Simulation summary

DFT (LDA) gives cubic BaZrO3 [Pm-3m] an electron effective mass of 0.47 m_e.
HSE06@PBE predicts that HfGe<sub>3</sub>O<sub>8</sub> [Cmmm] (-3.6% biaxial strain in the (001) plane) has a computed band gap of 4.17 eV.
DFT-PBEsol gives the scandium aluminum oxide ScAl<sub>3</sub>O<sub>6</sub> [Cm] (+2.4% biaxial strain in the (100) plane) a volume of 10.6 Å³/atom.
DFT-PBEsol predicts that the magnesium manganese telluride MgMnTe<sub>2</sub> [Cm] has a magnetic moment of 0.00 μB/atom.
DFT-r2SCAN gives calcium sulphide [Fm-3m] (on the lattice of CaSe) an electron effective mass of 0.47 m_e.
DFT-PBE predicts that BeBi<sub>3</sub>PS<sub>4</sub> [P-43m] (remark: without LO-TO splitting) has a highest zone-center phonon of 600 cm-1.
optB88-vdW gives the copper indium gallium oxide Cu<sub>2</sub>InGaO<sub>4</sub> [P-3m1] (+4.5% shear strain between [11-20] and [1-100]) a computed band gap of 0.33 eV.
GFN1-xTB (tight binding) gives Si11C [Pm] (-1% biaxial strain in the (001) plane) a volume of 19.7 Å³/atom.